Calculated properties

erbium dichloride [P6_3/mmc] / vdW-DF-cx (remark: 4f levels left out) / theoretical smallest direct bandgap minus fundamental bandgap of an isolated layer 1.12 eV / isolated-layer ionization energy IE (work function if metallic) 4.43 eV / vacuum level difference across the freestanding monolayer 0.00 eV / theoretical band gap shift of the free-standing single layer relative to the bulk 0.07 eV / energy per unit area required to peel a layer from the bulk 15.0 meV/Å²
Ge9N10 [P63/m] / DFT-r2SCAN / B0 95 GPa
K2Zn(N3)N [I4/m] / r2SCAN+rVV10 / atomic volume 20 A^3/atom
Be2SnSiAs4 [Pc] / DFT-r2SCAN / magnetic moment 0.0 μ_B/atom
Ca2Ti5O9 [P-1] / r2SCAN+U / magnetic moment 0.0 μ_B/atom
WO2 [P63/mmc] / r2SCAN+rVV10 / formation energy -2.1 eV atom⁻¹; vs experiment: WO2 (P21/c): formation enthalpy -138.8 kcal/mol
Cs4In3AlTe8 [Cc], (001) surface / r2SCAN+rVV10 / surface energy 0.2 J/m2
Y2RuAl [Fm-3m] / DFT-r2SCAN / G 35 GPa / modulus of elasticity 93 GPa
MgHg2CdS4 [I-42m] / DD-RSH-CAM with spin-orbit coupling / theoretical DD-RSH-CAM Eg(min. direct) − Eg(fundamental) 0.00 eV
Mg26TiO27 [Fm-3m] / DFT-r2SCAN (remark: the magnetic order is undecided) / largest site-resolved magnetic moment 1.32 μB / μ0M 0.05 T / ferromagnetic stabilization energy relative to the lowest competing magnetic order 0.0 meV per magnetic atom
NaCaSbO4 [Pbcn] / DFT-HSE06 / theoretical energy band gap 4.4 eV
Cs5Cd4As2Te2I3 [P4/mmm] / DFT-r2SCAN / ρ_calc 5.06 g cm⁻³
Y2Rh6Si [Fm-3m] / DFT-r2SCAN / ρ_calc 9.26 g cm⁻³ / ΔE vs. competing phases 2 meV/atom / cohesive energy 5.85 eV atom⁻¹ / density of states at the Fermi level 0.80 per eV per atom
Mo2Ni3Si Laves phase / DFT-r2SCAN / ρ_calc 9.11 g cm⁻³ / cohesive energy 5.33 eV atom⁻¹ / density of states at the Fermi level 0.71 per eV per atom
Hf26Ta4Mo2C19N13 [P4/mmm] / DFT-r2SCAN / magnetic moment 0.0 μ_B/atom
Li2CaHf2N4 [R-3m], (0001) face / DFT-r2SCAN / ionization energy 2.2 eV